OP2Si2 (Cmc21, No. 36) | PBEsol+D3 | electron effective mass m* 0.48 m0
Cd3S4Zn (Cm, No. 8), -2.4% uniaxial strain along [100] | r²SCAN | unit cell dimension a 14.70 angstrom | cell parameter along the b axis 4.091 angstrom | c-axis lattice parameter 7.054 angstrom | density 4.646 g/cm³ | average nearest-neighbor distance 2.434 angstrom | d_min(Cd–first shell) 2.503 angstrom
MgSnO2 (I4mm) | LAK | calculated E_g^dir 2.577 eV
GeO4Zr (P-4m2, No. 115) | GGA-PBEsol | electron effective mass m* 0.26 m0
In2GaTe2Se (P3m1) | PET-OMAD-S (machine-learned potential) | mean atomic volume 26.1 A^3/atom
BrClTl2 (P4/mmm, No. 123) | r2SCAN+rVV10 | electron effective mass m* 0.34 m0
C6GeSi5 (P3m1, No. 156), on the lattice of SnSi5C6 | optB88-vdW | calculated E_g^dir 3.225 eV
GeNbS8SiY (I-4m2, No. 119) | GGA-PBE | mean atomic volume 22.3 A^3/atom